Simulation summary

When polar orthorhombic (Pca21) ZrO2 with La on 6.25% of the cation sites and F on 3.12% of the anion sites (stress-free, one quasi-random Zr30La2O62F2 cell) is calculated with r²SCAN+rVV10, the avg. polar displacement of anions vs. ideal fluorite lattice sites is 0.273 Å.
We ran r²SCAN+rVV10 on HfO2:Sc (Pca2₁, 12.5% cation-site substitution, 3.12% of O sites vacant for charge balance) ((111) film, -2% epitaxial strain, one Hf28Sc4O62 SQS supercell) and found that its avg. polar displacement of anions vs. ideal fluorite lattice sites is 0.276 Å.